Calculated properties

Calculations on ordered Mg1.5Cd0.5SnSe3 in P4mm, #99 with vdW-DF2 yield a near-Fermi-level density of states (DOS, window half-width ≈ 0.4 eV) of 0.139 states/eV per atom.

With DFT-PBEsol, we obtain for Au1 S3 Sn1 Y1 in Cmcm, #63 (biaxially strained by +1.5% in the (001) plane, cell otherwise fixed) a calculated minimum direct band gap of 0.918 eV.

With DFT-PBEsol, we obtain for Mg1 Pd1 Y1 in Pnma, #62 a near-Fermi-level density of states (DOS, window half-width ≈ 0.4 eV) of 0.631 states/eV per atom and a relative total energy (P-62m phase taken as zero) of 3.57 meV atom⁻¹.

With DFT-PBEsol, we obtain for Mo3 Ni1 W2 in Pmmm, #47 a cell volume per atom of 15 Å3/atom.

Calculations on P2 Si1 Zn1 in Pna2_1, #33 (ε_[100] = +0.75%, uniaxial) with r2SCANh yield a calculated minimum direct band gap of 2.411 eV and a median of the optical transition energies of 5.423 eV. As measured, unstrained P2 Si1 Zn1 (chalcopyrite, I-42d) has a smallest direct gap of 2.96 eV (298 K, at Gamma).

Calculations on Ag1 Cu1 Hg1 Se4 Sn1 in Ama2, #40 with DFT-r2SCAN yield a cell volume per atom of 26 Å3/atom.

Calculations on yuanjiangite (AuSn) (+1.5% [0001] uniaxial strain, lateral dimensions fixed) with AM05 yield a near-Fermi-level density of states (DOS, window half-width ≈ 0.2 eV) of 0.336 states/eV per atom and an average Fermi velocity of 11.62 10⁵ m/s.

With DFT-PBEsol, we obtain for In4 S4 Si1 in Cc, #9 (ε_[010] = -2%, uniaxial) an electron effective mass of 0.31 m0.

With TM, we obtain for FePdMn2N in P4/mmm (remark: doubtful) a cell volume per atom of 12 Å3/atom.

With rVV10, we obtain for S1 Se1 Si1 in Ima2, #46 an electron effective mass of 0.74 m0.

With DFT-HSE06, we obtain for Al6 As1 N1 P4 in P3m1, #156 (at 2 GPa) a calculated band gap Eg of 1.1 eV.

With r2SCAN+rVV10, we obtain for TiZr2S2Se4 in P3m1 (at 0.5 GPa) a G_VRH of 26.84 GPa, an E_VRH of 65.85 GPa, an elastic stiffness c11 of 128.4 GPa, an elastic stiffness c12 of 28.77 GPa and an elastic stiffness c13 of 12.35 GPa.

Calculations on La5As4P in R-3m with SevenNet-l3i5 (machine-learned potential) (remark: without LO-TO splitting) yield a highest phonon wavenumber at q = 0 (without LO–TO splitting) of 228 cm-1.

With DFT-r2SCAN, we obtain for Ir1 Pt8 in I4/mmm, #139 a heat of formation of 0.0 eV/atom.

With PBEsol+DMFT, we obtain for Co2 Ni2 Ru3 in R-3m, #166 a max. long-lived d moment (PM state) of 0.734 Bohr magnetons, a max. d-shell μ_inst of 1.626 Bohr magnetons and a quasiparticle mass enhancement of 1.943.

With PBEsol+DMFT, we obtain for Al1 Co4 Mn3 in Cmmm, #65 (Cmmm ordering, 33% unlike pairs) a calculated band gap Eg of 0.0 eV.

Calculations on ordered Ga0.5Al0.5P0.25Sb0.75 in P1, #1 (P1 ordering, 50% unlike pairs) with DFT-HSE06 yield an energy relative to the C2 ordering of 0.000 meV atom⁻¹.

With DFT-r2SCAN, we obtain for Rb3K2LiBi2 in R-3m (remark: doubtful) a directional harmonic mean hole mass ⟨1/mh*⟩⁻¹ of 1.131 m0.

With DFT-PBEsol, we obtain for LaAlSe2 in Cm (at 1.5 GPa) a median of the optical transition energies of 2.323 eV.

Calculations on Bi1 Ir1 Ni1 Sb1 Sr1 in P4/nmm, #129 with PET-OMat-S (machine-learned potential) yield a heat of formation of -0.4 eV/atom.

With DFT-PBEsol, we obtain for Co2 Ni2 Pd1 Pt5 in P2/m, #10 (ε_[100] = +1%, uniaxial) a calculated band gap Eg of 0.0 eV.

With DFT-PBEsol, we obtain for Ta2NbN3 in P-6 (+1.5% biaxial strain in the (0001) plane) a cell volume per atom of 12 Å3/atom.

Calculations on Nb3 Te2 in I4/mmm, #139 (ε_[110] = +0.75%, uniaxial) with rev-vdW-DF2 yield a cell volume per atom of 22 Å3/atom.

With DFT-PBE, we obtain for Al7 Fe1 Lu1 Mn4 in Imm2, #44 a heat of formation of -0.3 eV/atom.

Calculations on Nb2CuCS2 in P3m1 with DFT-r2SCAN yield a heat of formation of -0.9 eV/atom.

With MACE-MPA-0 (machine-learned potential), we obtain for N1 Ti1 in P-6m2, #187 a heat of formation of -1.5 eV/atom. Experiment gives N1 Ti1 (face-centred cubic, Fm-3m) a formation enthalpy of -80.5 kcal/mol.

With WC, we obtain for Zn5SeTe4 in I-4m2 (remark: doubtful: it includes the strain energy of another functional's geometry) a heat of formation of -0.4 eV/atom.

With mBEEF, we obtain for AuAgCu6In4 in P3m1 a reflectivity at 589 nm of 65.15 %, an index of refraction n for 589 nm light of 2.442, an extinction coefficient κ (λ = 589 nm) of 4.023, an index of refraction n for 193 nm light of 1.036 and an extinction coefficient κ (λ = 193 nm) of 1.860.

Calculations on ScPt5 in P6/mmm with DFT-r2SCAN yield a heat of formation of -0.5 eV/atom.

Calculations on Co1 Hg4 Y5 in P4/mmm, #123 (at 2 GPa) with DFT-PBEsol yield a calculated band gap Eg of 0.0 eV.

With DFT (LDA), we obtain for Hf2Ti2BiSb in I4mm a near-Fermi-level density of states (DOS, window half-width ≈ 0.2 eV) of 0.630 states/eV per atom.

Calculations on C4H5BrN2O in P-1, #2 (at 3 GPa) with HSE06+D3(BJ) yield a calculated band gap Eg of 4.7 eV.